Calculated properties

non-crystalline InGaZnO₄ formed by cooling at 270 kelvin per picosecond, Ga atom (bonded to 4 O; to 5 O without the defect; 2.10 Å from the defect) at an O vacancy (charge +2; the missing O was bonded to 1 In and 2 Ga; nearest metals Ga at 2.1 Å, In at 2.2 Å, Ga at 2.4 Å, Zn at 3.0 Å and Ga at 3.0 Å)
functional: LAK on r²SCAN geometries
remark: such values missed their lab check; a learned potential made the glass; includes a lasting rearrangement of the glass
C_Q(⁷¹Ga): -17.1 MHz